## substitutional nitrogen impurity (N_O) in an amorphous oxide of Ga and Zn in the atomic ratio 1:5, O site with bonds to Ga (1.82, 1.84 Å) and Zn (1.98 Å) before defect formation, εF at the CBM, μ = ½E(N2) and ½E(O2)
DD-PBE0 results
remark: a learned potential made the glass; not checked against measurements, and a related check on crystals missed; one site in one model
formation energy (charge +1): 7.62 eV
formation energy (charge -1): 3.06 eV

## O-site F dopant in amorphous InGaZnO (In/Ga/Zn = 3/1/1), O site, original bond lengths Ga–O 1.86 Å, Zn–O 2.06 Å, In–O 2.34 and 2.48 Å, EF at the CBM, referenced to ½F2 and ½O2
r2SCAN results
remark: a learned potential made the glass; not checked against measurements; one site in one model; in a larger cell the conduction band may take its electrons
formation energy (charge -1): 0.91 eV

## chlorine-on-oxygen substitutional defect in InGaZnO4 (amorphous), n-type limit (EF at the CBM), chemical potentials set by ½Cl2 and ½O2, original first shell of the O site: Zn at 1.91 Å, In at 2.16, 2.16 and 2.29 Å
HSE06 (relaxed in HSE06) results
remark: a learned potential made the glass; not checked against measurements; one site in one model
formation energy (charge +1): 2.70 eV
formation energy (charge -1): 4.39 eV

## CH3O on Br-precovered Mo(110) (5.3 Br/nm²), periodic surface cell of 1.12 square nanometres
r2SCAN+rVV10//rev-vdW-DF2 results
remark: the same calculation in rev-vdW-DF2 missed its lab check on clean surfaces; the layer rearranges into a higher form than its reference, and a lower one may exist
formation energy (against CH4(g), H2O(g) and H2(g)): -0.19 eV
change in adsorption energy from the clean surface (positive if weaker): 0.37 eV

## interstitial O in amorphous In-Zn-O with an In/Zn atomic ratio of 2/1, at a site where it rests at charge 0 as a peroxide ion, with O bonded to In at 2.22 Å, In at 2.25 Å, and O bonded to In at 2.22 Å, In at 2.31 Å, Zn at 2.40 Å, Fermi level at the conduction band minimum, against ½O2
HISS results
remark: a learned potential made the glass; not checked against measurements, and a related check on crystals missed; one site in one model
formation energy (charge 0): 0.63 eV
formation energy (charge -2): -1.54 eV

## CH2NC adsorbate on Rh(111)
r2SCAN+rVV10//rev-vdW-DF2 results
remark: the same calculation in rev-vdW-DF2 missed its lab check; the slab's lower magnetic state isn't used
formation energy (against CH4(g), NH3(g) and H2(g)): 3.16 eV

## ZnCl adsorbate on Ir(111)
rev-vdW-DF2 results
remark: this method missed its lab check
formation energy (against Zn(s), HCl(g) and H2(g)): -1.76 eV

## CNH adsorbed on Ru(10-15)
RPBE//rev-vdW-DF2 results
remark: the same calculation in rev-vdW-DF2 missed its lab check
formation energy (against CH4(g), NH3(g) and H2(g)): 1.17 eV

## SiCl2CH3 surface species on a NbSi2(10-12) slab with silicon termination
r2SCAN+rVV10//rev-vdW-DF2 results
remark: the same calculation in rev-vdW-DF2 missed its lab check
formation energy (against CH4(g), SiH4(g), HCl(g) and H2(g)): -2.37 eV

## O-site N dopant in amorphous InGaZnO (In/Ga/Zn = 2/3/1), n-type limit (EF at the CBM), chemical potentials set by ½N2 and ½O2, original first shell of the O site: Ga at 1.98 Å, In at 2.14, 2.20 and 2.28 Å
DD-PBE0 results
remark: a learned potential made the glass; not checked against measurements, and a related check on crystals missed; one site in one model
formation energy (charge +1): 5.69 eV
formation energy (charge -1): 3.18 eV

## CH3C(O)CHC(CH2)O adsorbed on Si-terminated IrSi(011) (axes b < a < c)
RPBE//rev-vdW-DF2 results
remark: the same calculation in rev-vdW-DF2 missed its lab check
formation energy (against CH4(g), H2O(g) and H2(g)): 5.97 eV

## CHCHC adsorbed on the (100) face of CoSi terminated by both cobalt and silicon and already bearing 16.2 silicon adatoms per square nanometer, periodic surface cell of 1.17 square nanometres
optB88-vdW//rev-vdW-DF2 results
remark: the same calculation in rev-vdW-DF2 missed its lab check on clean surfaces; the surface itself rearranges; the layer rearranges into a lower form than its reference; the layer is metastable
formation energy (against CH4(g) and H2(g)): 2.74 eV
change in adsorption energy from the clean surface (positive if weaker): -1.03 eV

## O-site N dopant in amorphous InGaZnO (In/Ga/Zn = 3/2/1), averaged over sites, EF = CBM, ½N2 and ½O2 references
HSE06 (relaxed in HSE06) results
remark: a learned potential made the glass; not checked against measurements, and a related check on crystals missed
formation energy (charge +1): 5.53 eV
formation energy (charge 0): 4.67 eV
formation energy (charge -1): 3.74 eV

## acac adsorbed on Si-terminated PtSi(011) (axes b < a < c), acac: acetylacetonate
rev-vdW-DF2 results
remark: this method missed its lab check
formation energy (against CH4(g), H2O(g) and H2(g)): 3.38 eV

## O-site N dopant in amorphous InGaZnO (In/Ga/Zn = 1/4/1), substituting for O that had Ga neighbors at 1.82, 2.03 and 2.18 Å and one In at 2.34 Å, Fermi energy at the conduction band edge, with respect to ½N2 and ½O2
HISS results
remark: a learned potential made the glass; not checked against measurements, and a related check on crystals missed; a single hole may be bound too weakly; one site in one model
formation energy (charge 0): 4.91 eV

## SiH2OC(CH3)(CHC(CH3)(O)) adsorbed on Si-terminated MnP-type RhSi(011) (axes b < a < c)
rev-vdW-DF2 results
remark: this method missed its lab check
formation energy (against CH4(g), H2O(g), SiH4(g) and H2(g)): 1.95 eV

## RuHF4 surface species on a RuAl(100) slab with aluminum termination
RPBE//rev-vdW-DF2 results
remark: the same calculation in rev-vdW-DF2 missed its lab check
formation energy (against Ru(s), HF(g) and H2(g)): -3.48 eV

## an O vacancy near the interface of amorphous HfO2 on amorphous InGa3Zn2O8, 2.0 Å into the amorphous HfO2 from interface 1, at a site bonded to 3 Hf + 1 Zn, Fermi level at the VBM of amorphous InGa3Zn2O8, against O2 molecules
HSE06 results
remark: one site in one model; not checked against measurements
formation energy (charge 0): 5.64 eV

## F on O's site in amorphous Ga-Zn oxide (Ga:Zn = 1:2), at an O site originally bonded to Ga at 1.92 Å, Zn at 1.96 Å, Zn at 1.99 Å, Zn at 2.09 Å, Fermi level at the conduction band minimum, against ½F2 and ½O2
HSE06 (relaxed in HSE06) results
remark: a learned potential made the glass; not checked against measurements; one site in one model; includes a lasting rearrangement of the glass
formation energy (charge +1): -0.63 eV

## F on O's site in amorphous In-Ga-Zn oxide (In:Ga:Zn = 2:1:3), at an O site originally bonded to Zn at 1.94 Å, Zn at 1.97 Å, In at 2.12 Å, In at 2.27 Å, Fermi level at the conduction band minimum, against ½F2 and ½O2
DD-PBE0 results
remark: a learned potential made the glass; not checked against measurements; one site in one model
formation energy (charge +1): -0.60 eV

## CHCHCCHCHC on the silicon-terminated (021) surface of C49-phase TiSi2 (lattice parameters a < c < b)
rev-vdW-DF2 results
remark: this method missed its lab check; the surface itself rearranges
formation energy (against CH4(g) and H2(g)): 6.06 eV

## SiH2F surface species on a Mo5Si3(110) slab with silicon termination
r2SCAN+rVV10//rev-vdW-DF2 results
remark: the same calculation in rev-vdW-DF2 missed its lab check
formation energy (against HF(g), SiH4(g) and H2(g)): -2.65 eV

## one H sitting in an O vacancy of amorphous In-Ga oxide having In:Ga = 3:1, averaged over sites, EF = CBM, ½O2 and ½H2 references
HSE06 (relaxed in HSE06) results
remark: a learned potential made the glass; not checked against measurements; some of its traps are shallow in r2SCAN, and may ionise in a larger cell
formation energy (charge -1): 4.87 eV

## an interstitial N2 molecule in amorphous Ga-Zn oxide (Ga:Zn = 5:1), at a site beside a void where it rests at charge 0 as an N2 molecule, with N bonded to no metal, and N bonded to no metal, Fermi level at the conduction band minimum, against N2 gas
DD-PBE0 results
remark: a learned potential made the glass; not checked against measurements; without dispersion; one site in one model
formation energy (charge 0): 1.21 eV

## O-site F dopant in amorphous InGaZnO (In/Ga/Zn = 1/1/2), O site with nearest neighbors before doping at 1.93, 2.01, 2.11 Å (Zn) and 2.08 Å (In), EC − EF = 0, energies referred to ½F2 and ½O2
HISS results
remark: a learned potential made the glass; not checked against measurements; one site in one model
formation energy (charge +1): -0.53 eV
formation energy (charge -1): -0.45 eV

## Cu(hfac) adsorbed on Al-terminated θ-CuAl2(001), hfac: hexafluoroacetylacetonate
rev-vdW-DF2 results
remark: this method missed its lab check
formation energy (against Cu(s), H2O(g), CH4(g), HF(g) and H2(g)): 6.91 eV

## adsorbed MoO(HCl)N on β-phase Mo2N(001) with a mixed Mo–N termination
rev-vdW-DF2 results
remark: this method missed its lab check; some starts fell apart, so it may be short-lived
formation energy (against Mo(s), HCl(g), NH3(g), H2O(g) and H2(g)): -0.92 eV

## a-In-Ga-Zn-O (In:Ga:Zn = 1:3:6) containing an O_i defect, site of a peroxide dumbbell at defect charge 0, one O lying 1.88 Å from Ga and 2.04 Å from Zn, its partner 1.99 Å from Ga and 2.00 Å from Zn, Fermi level at EC, half of one O2 molecule as reference
HSE06 results
remark: a learned potential made the glass; not checked against measurements, and a related check on crystals missed; one site in one model
formation energy (charge 0): 1.22 eV
formation energy (charge -2): -0.97 eV

## CH2NCH adsorbed on Si-terminated tetragonal MoSi2(112)
r2SCAN+rVV10//rev-vdW-DF2 results
remark: the same calculation in rev-vdW-DF2 missed its lab check
formation energy (against CH4(g), NH3(g) and H2(g)): 2.68 eV

## CH3N(CH3)CH2CHN(CH3)CH3 adsorbed on Co(0001)
optB88-vdW//rev-vdW-DF2 results
remark: the same calculation in rev-vdW-DF2 missed its lab check
formation energy (against CH4(g), NH3(g) and H2(g)): 4.52 eV

## AlH2Cp adsorbed on Al/Sc-terminated Al3Sc(111)
r2SCAN+rVV10//rev-vdW-DF2 results
remark: the same calculation in rev-vdW-DF2 missed its lab check; some starts fell apart, so it may be short-lived
formation energy (against AlH2Cp(g)): -1.87 eV
formation energy (against Al(s), CH4(g) and H2(g)): 5.54 eV

## Ni(CH2CCH2)Cp adsorbed on Si-terminated NiSi2(111)
r2SCAN+rVV10//rev-vdW-DF2 results
remark: the same calculation in rev-vdW-DF2 missed its lab check
formation energy (against Ni(s), CH4(g) and H2(g)): 8.87 eV